Task: estimate the binary-encounter-Bethe (BEB) theory on G0W0 levels//ωB97X-D3(BJ) result for gaseous MoMeF4 (name: tetrafluoro(methyl)molybdenum) (remark: not checked against measurements).
Answer: ⟨σ_ion v⟩ for Maxwellian electrons at kT_e = 2 eV 8.8e-17 m³/s, ⟨σ_ion v⟩ for Maxwellian electrons at kT_e = 3 eV 9.9e-16 m³/s, ⟨σ_ion v⟩ for Maxwellian electrons at kT_e = 5 eV 8.8e-15 m³/s and ⟨σ_ion v⟩ for Maxwellian electrons at kT_e = 10 eV 6e-14 m³/s

Task: estimate the binary-encounter-Bethe (BEB) theory on Hartree-Fock orbitals with an ωB97M-V threshold result for gaseous Mo(CO)4(py) (name: tetracarbonyl(pyridine)molybdenum) (remark: not checked against measurements).
Answer: ⟨σ_ion v⟩ for Maxwellian electrons at kT_e = 2 eV 1.5e-15 m³/s, ⟨σ_ion v⟩ for Maxwellian electrons at kT_e = 3 eV 8.2e-15 m³/s, ⟨σ_ion v⟩ for Maxwellian electrons at kT_e = 5 eV 4e-14 m³/s and ⟨σ_ion v⟩ for Maxwellian electrons at kT_e = 10 eV 1.9e-13 m³/s

Task: estimate the binary-encounter-Bethe (BEB) theory on G0W0 levels//ωB97X-D3(BJ) result for gaseous Mo(PhEt)(CO)2 (name: dicarbonyl(ethylbenzene)molybdenum) (remark: not checked against measurements).
Answer: ⟨σ_ion v⟩ for Maxwellian electrons at kT_e = 2 eV 2.6e-15 m³/s, ⟨σ_ion v⟩ for Maxwellian electrons at kT_e = 3 eV 1.3e-14 m³/s, ⟨σ_ion v⟩ for Maxwellian electrons at kT_e = 5 eV 6e-14 m³/s and ⟨σ_ion v⟩ for Maxwellian electrons at kT_e = 10 eV 2.6e-13 m³/s

Q: What does binary-encounter-Bethe (BEB) theory on G0W0 levels//ωB97X-D3(BJ) give for gaseous Mo(PF3)2 (name: bis(trifluorophosphine)molybdenum) (remark: not checked against measurements; a ground state's spin is unsure)?
A: The ⟨σ_ion v⟩ for Maxwellian electrons at kT_e = 2 eV is 1.1e-15 m³/s, the ⟨σ_ion v⟩ for Maxwellian electrons at kT_e = 3 eV is 6e-15 m³/s, the ⟨σ_ion v⟩ for Maxwellian electrons at kT_e = 5 eV is 2.9e-14 m³/s and the ⟨σ_ion v⟩ for Maxwellian electrons at kT_e = 10 eV is 1.3e-13 m³/s.

Q: What does binary-encounter-Bethe (BEB) theory on Hartree-Fock orbitals with an ωB97M-V threshold give for gaseous TiCl3 (name: titanium trichloride) (remark: not checked against measurements)?
A: The ⟨σ_ion v⟩ for Maxwellian electrons at kT_e = 2 eV is 1.7e-16 m³/s, the ⟨σ_ion v⟩ for Maxwellian electrons at kT_e = 3 eV is 1.8e-15 m³/s and the ⟨σ_ion v⟩ for Maxwellian electrons at kT_e = 5 eV is 1.4e-14 m³/s.

Task: estimate the binary-encounter-Bethe (BEB) theory on Hartree-Fock orbitals with an ωB97M-V threshold result for gaseous In(acac) (name: (acetylacetonato)indium) (remark: not checked against measurements).
Answer: ⟨σ_ion v⟩ for Maxwellian electrons at kT_e = 2 eV 7.7e-16 m³/s

Task: estimate the binary-encounter-Bethe (BEB) theory on G0W0 levels//ωB97X-D3(BJ) result for gaseous AlMe(OSiH3) (name: methyl(siloxo)aluminium) (remark: not checked against measurements).
Answer: ⟨σ_ion v⟩ for Maxwellian electrons at kT_e = 2 eV 5.1e-16 m³/s, ⟨σ_ion v⟩ for Maxwellian electrons at kT_e = 3 eV 3.4e-15 m³/s, ⟨σ_ion v⟩ for Maxwellian electrons at kT_e = 5 eV 2e-14 m³/s and ⟨σ_ion v⟩ for Maxwellian electrons at kT_e = 10 eV 9.4e-14 m³/s

Task: estimate the binary-encounter-Bethe (BEB) theory on G0W0 levels//ωB97X-D3(BJ) result for gaseous Ti(NH2)2 (name: diamidotitanium) (remark: not checked against measurements).
Answer: ⟨σ_ion v⟩ for Maxwellian electrons at kT_e = 2 eV 1e-15 m³/s, ⟨σ_ion v⟩ for Maxwellian electrons at kT_e = 3 eV 5.2e-15 m³/s, ⟨σ_ion v⟩ for Maxwellian electrons at kT_e = 5 eV 2.3e-14 m³/s and ⟨σ_ion v⟩ for Maxwellian electrons at kT_e = 10 eV 9.3e-14 m³/s

Q: What does binary-encounter-Bethe (BEB) theory on G0W0 levels//ωB97X-D3(BJ) give for gaseous MoF(OH) (name: fluoro(hydroxo)molybdenum) (remark: not checked against measurements)?
A: The ⟨σ_ion v⟩ for Maxwellian electrons at kT_e = 2 eV is 4e-16 m³/s, the ⟨σ_ion v⟩ for Maxwellian electrons at kT_e = 3 eV is 2.6e-15 m³/s, the ⟨σ_ion v⟩ for Maxwellian electrons at kT_e = 5 eV is 1.4e-14 m³/s and the ⟨σ_ion v⟩ for Maxwellian electrons at kT_e = 10 eV is 6.5e-14 m³/s.

Q: What does binary-encounter-Bethe (BEB) theory on G0W0 levels//ωB97X-D3(BJ) give for gaseous SnCl3(NHMe) (name: trichloro(methylamido)tin) (remark: not checked against measurements)?
A: The ⟨σ_ion v⟩ for Maxwellian electrons at kT_e = 2 eV is 3.3e-16 m³/s, the ⟨σ_ion v⟩ for Maxwellian electrons at kT_e = 3 eV is 3.3e-15 m³/s, the ⟨σ_ion v⟩ for Maxwellian electrons at kT_e = 5 eV is 2.4e-14 m³/s and the ⟨σ_ion v⟩ for Maxwellian electrons at kT_e = 10 eV is 1.3e-13 m³/s.

Task: estimate the binary-encounter-Bethe (BEB) theory on G0W0 levels//ωB97X-D3(BJ) result for gaseous Mo(O2CH)3 (name: tris(formato)molybdenum) (remark: not checked against measurements).
Answer: ⟨σ_ion v⟩ for Maxwellian electrons at kT_e = 2 eV 3.7e-16 m³/s, ⟨σ_ion v⟩ for Maxwellian electrons at kT_e = 3 eV 3.1e-15 m³/s, ⟨σ_ion v⟩ for Maxwellian electrons at kT_e = 5 eV 2.1e-14 m³/s and ⟨σ_ion v⟩ for Maxwellian electrons at kT_e = 10 eV 1.2e-13 m³/s

Q: What does binary-encounter-Bethe (BEB) theory on G0W0 levels//ωB97X-D3(BJ) give for gaseous WOCl (name: chlorooxotungsten) (remark: not checked against measurements)?
A: The ⟨σ_ion v⟩ for Maxwellian electrons at kT_e = 2 eV is 3.2e-16 m³/s, the ⟨σ_ion v⟩ for Maxwellian electrons at kT_e = 3 eV is 2.5e-15 m³/s, the ⟨σ_ion v⟩ for Maxwellian electrons at kT_e = 5 eV is 1.5e-14 m³/s and the ⟨σ_ion v⟩ for Maxwellian electrons at kT_e = 10 eV is 7.5e-14 m³/s.